Calculated properties

monoclinic Co-Pd-Ni compound Co2PdNi6(001) in C2/m, 7.1 Å thick layer
functional: LDA
magnetic moment: 0.88 μB per atom